{"formula": "fluorite-type TiH2", "xc": "r²SCAN", "remark": "doubtful: it includes the strain energy of another functional's geometry", "formation energy [eV per atom]": -0.5, "expt.": "formation enthalpy = -144 kJ/mol, or -0.497 eV/atom (cubic, 298 K)"}
{"formula": "zinc-blende CdS", "sg": "F-43m", "case": "(110) surface, 12.5 Å film", "xc": "PBEsol", "calculated band gap [eV]": 1.5, "expt.": "bulk CdS (sphalerite, F-43m): band gap = 2.42 eV (298 K)"}
{"formula": "Hf2ZrS4Se2", "sg": "C2/m", "case": "sheet, 1 layer", "xc": "LDA", "calculated band gap [eV]": 0.8}
{"formula": "ordered Mg3Sb0.5As1.5", "sg": "Cm, monoclinic", "case": "neutral magnesium vacancy defect (site 1 of 6), 30-atom supercell, referenced to the pure elements", "xc": "r²SCAN", "formation energy [eV]": 2.4}
{"formula": "ordered In0.75Ga0.25N", "sg": "P-43m, cubic", "xc": "PBE", "highest zone-centre vibration of the computed cell [cm⁻¹]": 573.5, "energy of mixing from GaN and InN in the F-43m structure [meV/atom]": 29.93}
{"formula": "Al3Pd2NiY3", "sg": "P-6, hexagonal", "xc": "MACE-MPA-0 (machine-learned potential)", "bulk modulus [GPa]": 82}
{"formula": "WNbTaSe4S2", "sg": "Cm, monoclinic", "case": "sheet, 1-layer-thick film", "xc": "PBE+D3(BJ)", "remark": "doubtful", "electron affinity [eV]": 5.3}
{"formula": "KGdOSe", "sg": "R3m", "case": "(11-20) surface, 5.8 Å film", "xc": "PBE", "largest spin moment on one atom [μB]": 6.773}
{"formula": "ZnHg6SeTe6", "sg": "R3m, rhombohedral", "case": "phosphorus-on-tellurium substitution (site 3 of 6), 16.7% P-doped", "xc": "PBE", "remark": "doubtful", "lattice constant c [Å]": 79.42}
{"formula": "Hf5CN4", "sg": "R-3m, rhombohedral", "case": "neutral hafnium vacancy defect (site 1 of 3), 30-atom supercell, referenced to the pure elements", "xc": "SevenNet-0 (machine-learned potential)", "formation energy [eV]": 2.3}
{"formula": "AlGaInAs3", "sg": "Imm2, orthorhombic", "xc": "PBE", "formation energy [eV per atom]": -0.3}
{"formula": "Co2CaAs2", "case": "(101) film, thickness t ≈ 11 Å (ordered-cell indices)", "xc": "r²SCAN", "density of states within about 0.2 eV of the Fermi level [states/eV per atom]": 0.646, "spin polarisation near the Fermi level [%]": -3.74, "largest spin moment on one atom [μB]": 0.943}
{"formula": "ordered In0.5Ga0.5N", "sg": "Pmc21, orthorhombic", "xc": "PBE", "lattice constant a [Å]": 3.382, "lattice constant b [Å]": 5.915, "lattice constant c [Å]": 5.515, "density [g/cm³]": 6.399, "mean distance to the nearest neighbour [Å]": 2.023, "shortest distance between two atoms [Å]": 1.964}
{"formula": "ordered Mg0.5Zn0.5Se", "sg": "R3m, rhombohedral", "case": "(11-20) facet, slab thickness = 8.3 Å", "xc": "LDA", "ionization potential [eV]": 6.1}
{"formula": "AlIn2P2As", "sg": "P3m1, trigonal", "case": "(11-20) facet, slab thickness = 8.3 Å", "xc": "r2SCAN+D3(BJ)", "calculated band gap [eV]": 1.7}
{"formula": "wurtzite AlP", "sg": "P63mc, hexagonal", "case": "magnesium-on-aluminum substitution, substitution level 1/18", "xc": "PBEsol", "lattice constant a [Å]": 3.878, "lattice constant c [Å]": 6.361, "mean distance from the doped site to its 4 nearest neighbours [Å]": 2.488, "change in volume per atom [%]": 0.868}
{"formula": "Ni", "case": "(111) film, thickness ~14 Å, Fe replacing the outermost Ni atoms", "xc": "LDA", "mean distance to the nearest neighbour [Å]": 2.419, "height between the outermost atoms [Å]": 11.91, "distance from a replaced site to the nearest atom of the rest of the film [Å]": 2.416}
{"formula": "WNbSe4", "sg": "P-6m2, hexagonal", "case": "bismuth-on-selenium substitution (next to 3 Nb), 25% Bi-doped", "xc": "r2SCAN+D3(BJ)", "lattice constant a [Å]": 3.314, "lattice constant c [Å]": 14.05, "mean distance from the doped site to its 3 nearest neighbours [Å]": 3.073, "change in volume per atom [%]": 4.820}
{"formula": "hexagonal diamond Sn", "case": "(0001) facet, H-terminated 11.3 Å slab", "xc": "PBEsol", "distance between the film's outermost nuclei other than H [Å]": 8.405, "shortest distance between two atoms other than H [Å]": 2.807}
{"formula": "BiSbTe3", "sg": "P21/m, monoclinic", "case": "sheet, 2 monolayers", "xc": "HSE06@PBE", "calculated smallest direct gap [eV]": 0.748}
{"formula": "IrMo", "sg": "R-3m, rhombohedral", "case": "(10-10) facet, slab thickness = 4.7 Å", "xc": "r2SCAN+rVV10", "density of states within about 0.2 eV of the Fermi level [states/eV per atom]": 0.835}
{"formula": "cubic Mg2Ge", "case": "(111) facet, slab thickness = 3.7 Å", "xc": "PW91", "remark": "doubtful: it includes the strain energy of another functional's geometry", "surface energy [J/m²]": 0.6}
{"formula": "BiSbSTe2", "sg": "R3m, rhombohedral", "case": "phosphorus-on-sulfur substitution, substitution level 1/7", "xc": "PBE+D3(BJ)", "substitution energy [eV]": 1.5}
{"formula": "zinc-blende InP", "sg": "F-43m, cubic", "case": "(110) facet, slab thickness = 18.7 Å", "xc": "PBEsol", "surface energy [J/m²]": 0.7, "expt.": "surface energy = 0.86 J/m² ((110) face, fracture surface energy)"}